Calculated properties

Formula & Space group & Case & Theory & Remark & Calculated largest eigenvalue gap in the neighborhood of the Fermi level [eV] & Calculated energy separation between the highest filled and lowest empty states [eV] \\
\hline
monoclinic InGaAlP3 & Cm & +1.6% biaxial strain in the (100) plane, indexed on the ordered cell & hybrid DFT (HSE06) & - & 2.208 & 2.208 \\
Li4Nb3Mn3Te2O16 & Cm & neutral Li vacancy (site 2 of 4), 28-atom cell & LAK & not the ground state & 0.678 & 0.678 \\
HfZr3O8 & P-42m & neutral O vacancy (next to 1 Hf and 1 Zr), 24-atom cell & DFT-LDA & - & 2.813 & 0.968 \\
rhombohedral Mg2TiGeO6 & R3 & - & hybrid DFT (HSE06) & - & 4.829 & 4.829 \\